Formula & Space group & System & Theory & Density of states within about 0.2 eV of the Fermi energy [states/eV per atom] & E(ε) − E(0) [meV per atom] & Uniaxial normal stress (compression negative) [GPa] \\
\hline
Nb$_2$CoCu & I4/mmm, No. 139 & under uniaxial strain of +1.5% in the [110] direction & r²SCAN+rVV10 & 0.875 & 2.488 & 3.648 \\